fluorite-type LuH2 (Fm-3m) by r2SCAN meta-GGA → density of electronic states g(E) within roughly 0.4 eV on either side of the Fermi level 0.183 states/eV per atom
Nb2VCN2 (I4/mmm) by WC → density of electronic states g(E) within roughly 0.4 eV on either side of the Fermi level 0.554 states/eV per atom
YC6 (P63/mmc), neutral Vac_C, simulation box of 42 atoms by GGA-PBEsol → density of electronic states g(E) within roughly 0.4 eV on either side of the Fermi level 0.216 states/eV per atom
Pt5S3Se7 (P3m1), Br_Se (site 5 of 7), 14.3% Br-doped by rev-vdW-DF2 → density of electronic states g(E) within roughly 0.4 eV on either side of the Fermi level 0.330 states/eV per atom
TaRu3 (Pm-3m), neutral Ru vacancy, 32-atom cell by GGA-PBE → density of electronic states g(E) within roughly 0.4 eV on either side of the Fermi level 1.117 states/eV per atom
WMoC2 (Pmm2), N_C (next to 2 Mo and 4 W), 1/16 substitution by r2SCAN meta-GGA → density of electronic states g(E) within roughly 0.4 eV on either side of the Fermi level 0.136 states/eV per atom
HfPtSi2 (Pmn21) by GGA-PBEsol → density of electronic states g(E) within roughly 0.4 eV on either side of the Fermi level 0.343 states/eV per atom
Mn2Co4TlGa (R-3m) by r2SCAN meta-GGA (remark: doubtful) → density of electronic states g(E) within roughly 0.4 eV on either side of the Fermi level 0.789 states/eV per atom, degree of spin polarisation around E_F -34.48 %
hexagonal copper(II) sulfide, neutral Vac_S (4-fold site), simulation box of 36 atoms by GGA-PBE → density of electronic states g(E) within roughly 0.4 eV on either side of the Fermi level 0.398 states/eV per atom
AgInCr4Se8 (F-43m), neutral Ag_Se (next to 3 Cr and 1 In), simulation box of 28 atoms by DFT-LDA → density of electronic states g(E) within roughly 0.4 eV on either side of the Fermi level 0.197 states/eV per atom, degree of spin polarisation around E_F 52.85 %, net spin magnetization integrated over the cell 24.12 μ_B, largest local magnetic moment (spin contribution) 3.311 μ_B
In4NSb3 (P-4m2), Cd substituting for In (next to 2 N), 25% Cd by revPBE → density of electronic states g(E) within roughly 0.4 eV on either side of the Fermi level 0.257 states/eV per atom
Heusler TiRu2Al, Zn_Al, 1/8 substitution by DFT-LDA (remark: doubtful) → density of electronic states g(E) within roughly 0.4 eV on either side of the Fermi level 0.751 states/eV per atom
ScVB4 (Pmmm) by GGA-PBE → density of electronic states g(E) within roughly 0.4 eV on either side of the Fermi level 0.239 states/eV per atom
hcp Hf (P63/mmc), neutral H interstitial, 36-atom cell by GGA-PBEsol → density of electronic states g(E) within roughly 0.4 eV on either side of the Fermi level 0.884 states/eV per atom
Ni3ZnPt2 (C2/m) by GGA-PBE → density of electronic states g(E) within roughly 0.4 eV on either side of the Fermi level 1.205 states/eV per atom, degree of spin polarisation around E_F -37.39 %, largest local magnetic moment (spin contribution) 0.472 μ_B, polarization-averaged intraband plasma energy 4.435 eV, product of resistivity and electron mean free path, averaged over directions 8.944 10⁻¹⁶ Ω m²
Bi2P2Te2S (P2/m) by r2SCAN meta-GGA → density of electronic states g(E) within roughly 0.4 eV on either side of the Fermi level 0.349 states/eV per atom
Hf3Ta2S6Se4 (P3m1) by PBE+D3(BJ) → density of electronic states g(E) within roughly 0.4 eV on either side of the Fermi level 0.291 states/eV per atom
Zr2AlN MAX phase, Ge_Al, 25% Ge-doped by GGA-PBEsol → density of electronic states g(E) within roughly 0.4 eV on either side of the Fermi level 0.395 states/eV per atom
Zr2SiGe (P21/m), Nb_Zr (next to 3 Ge and 4 Si), 25% Nb-doped by PBE+rVV10L → density of electronic states g(E) within roughly 0.4 eV on either side of the Fermi level 0.398 states/eV per atom
gamma-molybdenum monocarbide, Fe_Mo, 5.56% Fe-doped by GGA-PBE → density of electronic states g(E) within roughly 0.4 eV on either side of the Fermi level 0.239 states/eV per atom
Hf2TaNbN4 (P3m1) by GGA-PBEsol → density of electronic states g(E) within roughly 0.4 eV on either side of the Fermi level 0.269 states/eV per atom
Ni2Si (dinickel silicide) (Fmmm) by r2SCAN meta-GGA → density of electronic states g(E) within roughly 0.4 eV on either side of the Fermi level 0.452 states/eV per atom
CoGa3 (P42/mnm) by GGA-PBE → density of electronic states g(E) within roughly 0.4 eV on either side of the Fermi level 0.389 states/eV per atom
Ni3Ag3Sn2 (P-4m2), Fe_Ni (site 2 of 3), 8.33% Fe-doped by WC → density of electronic states g(E) within roughly 0.4 eV on either side of the Fermi level 0.573 states/eV per atom, degree of spin polarisation around E_F -8.13 %, net spin magnetization integrated over the cell 2.619 μ_B, largest local magnetic moment (spin contribution) 2.562 μ_B
ReSnS2Te2 (Imm2), As_Te (3-fold site), 25% As-doped by GGA-PBE → density of electronic states g(E) within roughly 0.4 eV on either side of the Fermi level 0.376 states/eV per atom
orthorhombic nickel germanide (010) surface, 3.5 Å thin film by GGA-PBE → density of electronic states g(E) within roughly 0.4 eV on either side of the Fermi level 0.658 states/eV per atom
MoSiC2 (P63mc) by WC → density of electronic states g(E) within roughly 0.4 eV on either side of the Fermi level 0.433 states/eV per atom
Ti2Rh (I4/mcm) by TPSS → density of electronic states g(E) within roughly 0.4 eV on either side of the Fermi level 1.462 states/eV per atom
Sn4S5TeSe2 (Cm) by DFT-LDA → density of electronic states g(E) within roughly 0.4 eV on either side of the Fermi level 0.185 states/eV per atom
Ti3AlC (Pm-3m), neutral Al vacancy, 35-atom cell by r2SCAN meta-GGA → density of electronic states g(E) within roughly 0.4 eV on either side of the Fermi level 0.649 states/eV per atom
FeB-type TiSi (Pnma), neutral Si vacancy, 32-atom cell by DFT-LDA → density of electronic states g(E) within roughly 0.4 eV on either side of the Fermi level 0.573 states/eV per atom
La4Mn7CoGe4 (R3m) by DFT-LDA → density of electronic states g(E) within roughly 0.4 eV on either side of the Fermi level 0.922 states/eV per atom, degree of spin polarisation around E_F -2.36 %, largest local magnetic moment (spin contribution) 0.926 μ_B, energy of mixing ΔE_mix (reference states: LaCo2Ge and LaMn2Ge, both in space group R-3m) 10.10 meV per atom